Crystal  Symmetry  Theory  Result
C14H12N4O4  P-1  r2SCAN+rVV10  nearest-neighbour bond length d(H–O) 0.99 Å; nearest-neighbour bond length d(C–H) 1.07 Å; nearest-neighbour bond length d(C–N) 1.16 Å; nearest-neighbour bond length d(C–O) 1.28 Å; shortest C–C distance 1.36 Å
SrRhSb  P21/c  r2SCAN+rVV10  small-sphere absorption in water over the 400–700 nm range 21 μm²/μm³; small-sphere absorption in water over the 700–1350 nm range 6.0 μm²/μm³
gypsum (CaSO4·2H2O)  -  r2SCAN+rVV10  elastic stiffness C11 114 GPa; elastic stiffness C12 28.9 GPa; elastic stiffness C13 22.8 GPa; elastic stiffness C22 82.8 GPa; elastic stiffness C23 52.0 GPa; elastic stiffness C33 75.2 GPa
YNb2Co9  R-3m  r²SCAN  partial DOS of Y 4d states at EF per eV and Y atom 0.56; partial DOS of Nb 4d states at EF per eV and Nb atom 1.09; partial DOS of Co 3d states at EF per eV and Co atom 1.10
Rh3In2Se2  R-3m  r²SCAN  electronic density of states at the Fermi level N(EF) 0.48 per eV per atom
CaTi2O5  C2  r²SCAN  effective electron mass in the b direction 0.70 m_e; [101]-direction electron mass 1.4 m_e; effective mass of electrons at an angle of 20° to the crystallographic c axis 3.3 m_e
MnH2F6  C2/c  r2SCAN+U+rVV10  mean net atomic charge of Mn from Bader analysis 2.23 e; mean net atomic charge of H from Bader analysis 0.76 e; mean net atomic charge of F from Bader analysis -0.63 e
ordered Mg2In0.5Ga0.5  C2/m  r²SCAN  real permittivity ε′ at 633 nm -36; Im(ε) at 633 nm 31
AgMg(SeO3)2  C2/m  r²SCAN  electron effective mass for density of states calculations 8.2 m_e; NC (300 K) 5.9e+20 per cm³; splitting between the lowest CB and the next like-spin CB 3.16 eV; effective mass (holes) 7.7 m_e; hole density-of-states effective mass 14 m_e; valence-band effective DOS at 300 K 1.2e+21 per cm³
FeZrBr6  C2/c  r2SCAN+U+rVV10  electron effective mass along a 3.5 m_e; effective electron mass in the b direction 4.7 m_e; electron effective mass along the c axis 26 m_e
C3H10HgI3N  P21/c  r2SCAN+rVV10  2p-projected electron count per N site in the occupied bands 2.9; barycentre of the filled part of the N 2p band referenced to the valence band edge Ev -7.28 eV; 1s-projected electron count per H site in the occupied bands 0.6; barycentre of the filled part of the H 1s band referenced to the valence band edge Ev -5.68 eV; 5d-projected electron count per Hg site in the occupied bands 10; barycentre of the filled part of the Hg 5d band referenced to the valence band edge Ev -5.80 eV
Li2MnSnBr6  R3  r2SCAN+U+rVV10  magnitude of the Mn spin magnetic moment with spin-orbit coupling 4.55 μB
LiThAlSi2  I-4m2  r²SCAN  unsigned quadrupole coupling constant (QCC) of Th 1689 MHz; highest Th NQR frequency 507 MHz; zz component of the Al electric-field-gradient tensor in its principal axis system -0.13 ×10²¹ V/m²; electric field gradient asymmetry η at the aluminum nucleus 0.00; unsigned quadrupole coupling constant (QCC) of Al 0.465 MHz; highest Al NQR frequency 0.139 MHz
BHSe  C2/m  r2SCAN+rVV10  electron effective mass for density of states calculations 0.76 m_e; NC (300 K) 1.7e+19 per cm³; energy offset of the second conduction band from the first 1.22 eV; effective mass (holes) 0.76 m_e; hole density-of-states effective mass 3.6 m_e; valence-band effective DOS at 300 K 1.7e+20 per cm³
RbNaAgCl3  P21/m  r2SCAN+rVV10  4p-projected electron count per Rb site in the occupied bands 6.0; barycentre of the filled part of the Rb 4p band referenced to the valence band edge Ev -9.09 eV; 4d-projected electron count per Ag site in the occupied bands 9.9; barycentre of the filled part of the Ag 4d band referenced to the valence band edge Ev -1.94 eV; 3p-projected electron count per Cl site in the occupied bands 5.7; barycentre of the filled part of the Cl 3p band referenced to the valence band edge Ev -1.71 eV
Ba2Zn(BO3)2  C2/m  r²SCAN  zz component of the Ba electric-field-gradient tensor in its principal axis system 14.4 ×10²¹ V/m²; electric field gradient asymmetry η at the barium nucleus 0.13; unsigned quadrupole coupling constant (QCC) of Ba 82.0 MHz; highest Ba NQR frequency 41.1 MHz; zz component of the Zn electric-field-gradient tensor in its principal axis system 7.21 ×10²¹ V/m²; electric field gradient asymmetry η at the zinc nucleus 0.01